Calculated properties

AM05 predicts that AgInBi2 (C2/m) (on the lattice of AgInSn2) has a N(E) within ~0.2 eV of EF of 0.401 states/eV per atom and a ⟨vF⟩ of 10.68 10⁵ m/s.
rSCAN predicts that NbMo2 (P-3m1) (+3.6% biaxial strain in the (0001) plane, other dimensions held) has a N(E) within ~0.2 eV of EF of 0.534 states/eV per atom and a ⟨vF⟩ of 7.165 10⁵ m/s.
PBEsol predicts that ZnPb (No. 187) has a N(E) within ~0.2 eV of EF of 0.416 states/eV per atom.
PBEsol gives TaSiC2 (No. 156) (applied [11-20]–[1-100] shear of +0.75%) a N(E) within ~0.2 eV of EF of 0.483 states/eV per atom, a ⟨vF⟩ of 3.348 10⁵ m/s, an elastic strain energy of 0.286 meV/atom and a τ_shear of 0.978 GPa.
TPSS predicts that La2FeAlO6 (No. 123) (under 3 GPa) has a N(E) within ~0.2 eV of EF of 0.253 states/eV per atom and a spin polarization near the Fermi level of -57.57 %.
rev-vdW-DF2 predicts that ZrPdSe4 (No. 10) has a N(E) within ~0.2 eV of EF of 0.307 states/eV per atom.
vdW-DF-C09 gives orthorhombic NiGe (Pnma) (+2% biaxial strain in the (001) plane) a N(E) within ~0.2 eV of EF of 0.297 states/eV per atom, an elastic strain energy of 7.534 meV/atom and a half-trace of the in-plane stress tensor (compression negative) of 4.534 GPa.
RPBE predicts that AuCuSn2 (No. 58) (+2% strain along [010], no Poisson relaxation) has a N(E) within ~0.2 eV of EF of 0.329 states/eV per atom.
revTPSS predicts that Hf2ZrTi2N5 (Imm2) (+2% biaxial strain in the (001) plane) has a N(E) within ~0.2 eV of EF of 0.366 states/eV per atom.
LDA gives TaTiCSi (R3m) a N(E) within ~0.2 eV of EF of 0.579 states/eV per atom.
LDA predicts that La2RuCoO6 (No. 225) has a N(E) within ~0.2 eV of EF of 0.541 states/eV per atom, a spin polarization near the Fermi level of -51.93 % and a highest spin moment of any atom of 1.476 μB.
PBE gives L12 scandium trialuminide (+1.5% biaxial strain in (001), no Poisson relaxation) a N(E) within ~0.2 eV of EF of 0.349 states/eV per atom, a ⟨vF⟩ of 6.831 10⁵ m/s, an elastic strain energy of 4.882 meV/atom and a half-trace of the in-plane stress tensor (compression negative) of 2.999 GPa.
r2SCAN+rVV10 gives TaReS2Se2 (No. 156) a N(E) within ~0.2 eV of EF of 0.675 states/eV per atom.
PBE predicts that Cr2VAs2I2 (No. 12) (+2.4% uniaxial deformation along [001]) (remark: doubtful) has a N(E) within ~0.2 eV of EF of 0.197 states/eV per atom and a spin polarization near the Fermi level of 92.46 %.
PBE+D3(BJ) predicts that Al4AsPTe3 (No. 187) has a N(E) within ~0.2 eV of EF of 0.296 states/eV per atom.
PBE predicts that Fe2CoPt5 (No. 123) (at the lattice parameters of Fe2CoNi5) has a N(E) within ~0.2 eV of EF of 1.019 states/eV per atom, a spin polarization near the Fermi level of -18.78 % and a highest spin moment of any atom of 2.377 μB.
PBE+SOC predicts that a sheet of Pt2SeTe (on the lattice of Pt2STe) has a N(E) within ~0.2 eV of EF of 0.555 states/eV per atom.
GFN1-xTB (tight binding) predicts that an atomically thin sheet of NbMoS3Se (both in-plane lattice constants changed by -0.5%) has a N(E) within ~0.2 eV of EF of 0.811 states/eV per atom, an elastic strain energy of 0.139 meV/atom and a mean in-plane 2D stress (positive = tensile) of -0.423 N/m.
PBEsol predicts that Eu2CrMnSb4 (No. 44) (remark: doubtful) has a N(E) within ~0.2 eV of EF of 0.983 states/eV per atom and a spin polarization near the Fermi level of 3.06 %.
optB88-vdW predicts that ScBN2 (No. 187) (at the lattice parameters of AlBN2) (remark: doubtful) has a N(E) within ~0.2 eV of EF of 0.117 states/eV per atom.
LDA gives AuO2 (R-3m) a N(E) within ~0.2 eV of EF of 0.792 states/eV per atom and a ⟨vF⟩ of 2.281 10⁵ m/s.
WC gives rocksalt scandium mononitride (No. 225) (-2.4% uniaxial deformation along [110]) a N(E) within ~0.2 eV of EF of 0.031 states/eV per atom.
PBEsol gives InGaNAs (P3m1) a N(E) within ~0.2 eV of EF of 0.110 states/eV per atom.
PBE predicts that CoNi3Si4 (No. 6) (+4.5% biaxial strain in (010), no Poisson relaxation) has a N(E) within ~0.2 eV of EF of 0.334 states/eV per atom, an elastic strain energy of 50.53 meV/atom and a half-trace of the in-plane stress tensor (compression negative) of 13.71 GPa.